compound  space group  case  functional  remark  result  lab value
SrNiSn3  I4mm  -  DFT-PBEsol  -  phonon-limited basal-plane resistivity at 300 K 18.18 μΩ cm; phonon-limited resistivity along the c axis at 300 K 25.04 μΩ cm; λ 0.322; electronic mean free path ℓ at 300 K 10.09 nm  -
BaAlAu2Zn  I-4m2  -  DFT-r2SCAN  -  phonon-limited basal-plane resistivity at 300 K 26.02 μΩ cm; phonon-limited resistivity along the c axis at 300 K 80.16 μΩ cm; λ 0.685; electronic mean free path ℓ at 300 K 4.686 nm  -
hexagonal LaAg₂Al₃  No. 191  on the lattice of LaPd2Al3  DFT-r2SCAN  -  phonon-limited basal-plane resistivity at 300 K 14.64 μΩ cm; phonon-limited resistivity along the c axis at 300 K 15.51 μΩ cm; λ 0.265; electronic mean free path ℓ at 300 K 14.38 nm  -
tetragonal Sc₂PdCu  No. 123  on the lattice of Sc2PdAg  DFT-PBEsol  doubtful  phonon-limited basal-plane resistivity at 300 K 24.36 μΩ cm; λ 0.621  -
rhombohedral Nb₃Mo₃AgAl  No. 146  -  DFT-r2SCAN  doubtful  phonon-limited basal-plane resistivity at 300 K 174.9 μΩ cm; phonon-limited resistivity along the c axis at 300 K 141.5 μΩ cm; λ 1.250; electronic mean free path ℓ at 300 K 1.002 nm  -
trigonal NiRhAl₂  No. 156  -  DFT-r2SCAN  doubtful  phonon-limited basal-plane resistivity at 300 K 12.03 μΩ cm; λ 0.340  -
BaAgSn  P4/nmm  -  DFT-r2SCAN  -  phonon-limited basal-plane resistivity at 300 K 37.14 μΩ cm; phonon-limited resistivity along the c axis at 300 K 918.6 μΩ cm; λ 0.464; electronic mean free path ℓ at 300 K 4.730 nm  -
Hf2MoIn  P4/mmm  -  DFT-r2SCAN  -  phonon-limited basal-plane resistivity at 300 K 28.14 μΩ cm; phonon-limited resistivity along the c axis at 300 K 38.90 μΩ cm; λ 0.491; electronic mean free path ℓ at 300 K 6.461 nm  -
tetragonal BaPtSi₃  No. 107  -  DFT-r2SCAN  -  phonon-limited basal-plane resistivity at 300 K 23.07 μΩ cm; phonon-limited resistivity along the c axis at 300 K 39.17 μΩ cm; λ 0.535; electronic mean free path ℓ at 300 K 6.766 nm  electron–phonon coupling constant = 0.5 (BaNiSn3 type, by McMillan's formula, assuming mu* = 0.13)
hexagonal ordered Hf₀.₇₅Zr₀.₂₅  No. 187  -  DFT-r2SCAN  -  phonon-limited basal-plane resistivity at 300 K 32.47 μΩ cm; phonon-limited resistivity along the c axis at 300 K 39.79 μΩ cm; λ 0.416; electronic mean free path ℓ at 300 K 4.866 nm  -
TaPd  P4/nmm  -  DFT-PBEsol  -  phonon-limited basal-plane resistivity at 300 K 13.26 μΩ cm; phonon-limited resistivity along the c axis at 300 K 24.92 μΩ cm; λ 0.391; electronic mean free path ℓ at 300 K 8.477 nm  -
IrPtCu2  P4mm  on the lattice of IrNiCu2  DFT-PBEsol  -  phonon-limited basal-plane resistivity at 300 K 8.028 μΩ cm; phonon-limited resistivity along the c axis at 300 K 11.34 μΩ cm; λ 0.295; electronic mean free path ℓ at 300 K 9.633 nm  -
rhombohedral Sr₂Rh₃Zn  No. 166  on the lattice of La2Rh3Zn  DFT-r2SCAN  -  phonon-limited basal-plane resistivity at 300 K 36.93 μΩ cm; phonon-limited resistivity along the c axis at 300 K 134.1 μΩ cm; λ 0.438; electronic mean free path ℓ at 300 K 6.945 nm  -
TiMoCu  P4/nmm  -  DFT-r2SCAN  -  phonon-limited basal-plane resistivity at 300 K 11.03 μΩ cm; phonon-limited resistivity along the c axis at 300 K 20.02 μΩ cm; λ 0.261; electronic mean free path ℓ at 300 K 9.902 nm  -
trigonal Hf₃Ta₂NbC₆  No. 164  -  DFT-r2SCAN  -  phonon-limited basal-plane resistivity at 300 K 20.64 μΩ cm; phonon-limited resistivity along the c axis at 300 K 19.80 μΩ cm; λ 0.604; electronic mean free path ℓ at 300 K 5.603 nm  -
hexagonal ScTiB₄  No. 191  1 + 1 superlattice  DFT-PBEsol  -  phonon-limited basal-plane resistivity at 300 K 6.089 μΩ cm; λ 0.231; electronic mean free path ℓ at 300 K 18.43 nm  -
ZnIn2  I4/mcm  -  DFT-r2SCAN  -  phonon-limited basal-plane resistivity at 300 K 12.87 μΩ cm; phonon-limited resistivity along the c axis at 300 K 11.99 μΩ cm; λ 0.865; electronic mean free path ℓ at 300 K 7.667 nm  -
tetragonal V₂NbSi₂  No. 127  -  DFT-PBEsol  doubtful  phonon-limited basal-plane resistivity at 300 K 71.67 μΩ cm; phonon-limited resistivity along the c axis at 300 K 121.6 μΩ cm; λ 1.234; electronic mean free path ℓ at 300 K 1.456 nm  -
hexagonal TaMoPt₆  No. 187  -  DFT-r2SCAN  -  phonon-limited basal-plane resistivity at 300 K 21.43 μΩ cm; phonon-limited resistivity along the c axis at 300 K 67.55 μΩ cm; λ 0.345; electronic mean free path ℓ at 300 K 7.410 nm  -
tetragonal NbCu₂  No. 139  -  DFT-r2SCAN  -  phonon-limited basal-plane resistivity at 300 K 16.47 μΩ cm; phonon-limited resistivity along the c axis at 300 K 23.40 μΩ cm; λ 0.935; electronic mean free path ℓ at 300 K 3.813 nm  -
tetragonal Y₂PtNi  No. 123  -  DFT-r2SCAN  -  phonon-limited basal-plane resistivity at 300 K 10.72 μΩ cm; phonon-limited resistivity along the c axis at 300 K 11.15 μΩ cm; λ 0.335; electronic mean free path ℓ at 300 K 8.854 nm  -
tetragonal Mo₃Rh₂Cu₃  No. 115  -  DFT-r2SCAN  -  phonon-limited basal-plane resistivity at 300 K 32.07 μΩ cm; phonon-limited resistivity along the c axis at 300 K 34.78 μΩ cm; λ 0.541; electronic mean free path ℓ at 300 K 3.788 nm  -
LuZrPSe  R3m  on the lattice of ScZrPSe  DFT-PBEsol  -  phonon-limited basal-plane resistivity at 300 K 31.16 μΩ cm; phonon-limited resistivity along the c axis at 300 K 71.70 μΩ cm; λ 0.194; electronic mean free path ℓ at 300 K 10.66 nm  -
Hf2PdAl3  R-3m  -  DFT-r2SCAN  -  phonon-limited basal-plane resistivity at 300 K 32.81 μΩ cm; phonon-limited resistivity along the c axis at 300 K 21.27 μΩ cm; λ 0.327; electronic mean free path ℓ at 300 K 5.820 nm  -
Y2Pt3Cu  R-3m  on the lattice of Y2Ru3Cu  DFT-r2SCAN  -  phonon-limited basal-plane resistivity at 300 K 45.90 μΩ cm; phonon-limited resistivity along the c axis at 300 K 22.71 μΩ cm; λ 0.482; electronic mean free path ℓ at 300 K 4.116 nm  -
hexagonal YCuAl  No. 189  -  DFT-r2SCAN  -  phonon-limited basal-plane resistivity at 300 K 38.98 μΩ cm; phonon-limited resistivity along the c axis at 300 K 15.12 μΩ cm; λ 0.305; electronic mean free path ℓ at 300 K 7.293 nm  -
rhombohedral Cd₂InN  No. 166  on the lattice of Mg2InN  DFT-r2SCAN  -  phonon-limited basal-plane resistivity at 300 K 29.78 μΩ cm; phonon-limited resistivity along the c axis at 300 K 97.01 μΩ cm; λ 0.747; electronic mean free path ℓ at 300 K 5.558 nm  -
TaTiSi  P-62m  on the lattice of ZrTiSi  DFT-PBEsol  doubtful  phonon-limited basal-plane resistivity at 300 K 140.4 μΩ cm; phonon-limited resistivity along the c axis at 300 K 176.1 μΩ cm; λ 0.453; electronic mean free path ℓ at 300 K 2.160 nm  -
rhombohedral Ta₂W₃Ti₂  No. 166  -  DFT-r2SCAN  -  phonon-limited basal-plane resistivity at 300 K 33.32 μΩ cm; phonon-limited resistivity along the c axis at 300 K 34.76 μΩ cm; λ 0.847; electronic mean free path ℓ at 300 K 2.829 nm  -
tetragonal CuInSn  No. 129  -  DFT-r2SCAN  -  phonon-limited basal-plane resistivity at 300 K 9.742 μΩ cm; phonon-limited resistivity along the c axis at 300 K 11.07 μΩ cm; λ 0.472; electronic mean free path ℓ at 300 K 11.47 nm  -
tetragonal Nb₄TiMo₃  No. 123  -  DFT-r2SCAN  -  phonon-limited basal-plane resistivity at 300 K 26.43 μΩ cm; phonon-limited resistivity along the c axis at 300 K 48.51 μΩ cm; λ 1.185; electronic mean free path ℓ at 300 K 2.984 nm  -
ZrV2N  P4/nmm  on the lattice of ZrTa2N  DFT-r2SCAN  doubtful  phonon-limited basal-plane resistivity at 300 K 254.4 μΩ cm; phonon-limited resistivity along the c axis at 300 K 289.1 μΩ cm; λ 2.072; electronic mean free path ℓ at 300 K 0.726 nm  -